Simulation summary

Q: What does rMS-RPBEl give for a substitutional Se impurity at the As site (site 2 of 4) in In$_6$NPAs$_4$ (space group Pm) (1 in 8) (remark: doubtful: it includes the strain energy of another functional's geometry)?
A: The ΔE$_{sub}$ is -0.3 eV.

Q: What does r2SCAN give for Yb substituting for Ba in cubic perovskite BaNbO3 (space group Pm-3m) (1 in 8)?
A: The ΔE$_{sub}$ is 1.0 eV.

Q: What does HSE06 give for a substitutional Ni impurity at the Mn site (site 1 of 2) in Mn$_2$FeCoN$_4$ (space group I-4) (1 in 8)?
A: The DOS within ~0.4 eV of E$_F$ is 0.340 states/eV per atom.

Task: estimate the SevenNet-l3i5 (machine-learned potential) result for a (001)-oriented Sc$_3$Zr$_2$Co$_2$ surface (space group C2/m) (7.4 Å film).
Answer: surface formation energy 1.0 J m-2

Q: What does r2SCAN give for the (11-20) surface of RhCo3Pt (space group R3m) (6.5 Å film)?
A: The surface formation energy is 2.2 J m-2.

Q: What does PBEsol give for a (010)-oriented CuCd$_2$GaS$_4$ surface (space group Cm) (9.7 Å film)?
A: The IP is 5.1 eV.

Task: estimate the r2SCAN result for Al$_2$SnSe (space group I-42d) (remark: doubtful).
Answer: effective mass of electrons 0.11 m₀

Q: What does r2SCAN give for a substitutional I impurity at the Te site (site 1 of 3) in Hf$_2$TiTe$_6$ (space group P-3m1) (1 in 24) (remark: doubtful: it includes the strain energy of another functional's geometry)?
A: The ΔE$_{sub}$ is -0.1 eV.

Task: estimate the PBEsol result for a (001)-oriented Pd$_8$GaGe$_2$ surface (space group Immm) (11.6 Å film).
Answer: surface formation energy 1.6 J m-2

Task: estimate the r2SCAN result for a (11-20)-oriented BaRhCu$_2$ surface (space group R-3m) (4.3 Å film).
Answer: mean nearest-neighbor separation 2.564 Å, slab thickness d between the centres of the outermost atoms 2.175 Å and shortest interatomic contact 2.386 Å

Task: estimate the LDA result for a neutral Pt-on-Al antisite defect (11-fold site) in Pt$_2$Al$_3$ (space group P-3m1) (45-atom cell).
Answer: DOS within ~0.4 eV of E$_F$ 0.237 states/eV per atom

Q: What does r²SCAN+D3(BJ) give for a 2D form of ordered In$_{0.5}$Ga$_{0.5}$Te (space group P3m1) (1 layer)?
A: The calculated band-gap energy is 1.7 eV.

Q: What does r2SCAN give for a (010)-oriented SrAuSbSe$_3$ surface (space group P2$_1$/m) (4.0 Å film) (remark: doubtful)?
A: The DOS within ~0.2 eV of E$_F$ is 0.187 states/eV per atom.

Q: What does optB86b-vdW give for a neutral Co-on-Ta antisite defect in TiTaCo$_2$Al$_4$ (space group Pmm2) (32-atom cell, from the pure elements) (remark: doubtful: it includes the strain energy of another functional's geometry)?
A: The formation energy is -0.4 eV.

Task: estimate the r²SCAN+SOC result for Ga substituting for Si (site 1 of 6) in PtSi3As2 (space group P1) (1 in 18) (remark: doubtful: it includes the strain energy of another functional's geometry).
Answer: ΔE$_{sub}$ 0.4 eV

Q: What does r2SCAN give for a substitutional Ag impurity at the Zn site in zinc-blende ZnS (1 in 27)?
A: The calculated width of the largest electronic gap close to E$_F$ is 2.409 eV and the calculated energy gap between occupied and unoccupied states is 0.000 eV.
Experimentally, undoped ZnS (cubic, F-43m) has a band gap of 3.8 eV (single crystal).